Computed values

## In6Ga4Al2As9N3 [P3m1, trigonal]
PBEsol results
cell volume per atom: 22.2 Å³/atom